DFT results

With hybrid DFT (HSE06), we obtain for a slab cut parallel to the (100) plane of Au₂Sc₂Zn₃ (thickness ≈ 9 Å, indices referred to the ordered cell, Ag substituted for the outermost Au) a workfunction of 3.44 eV.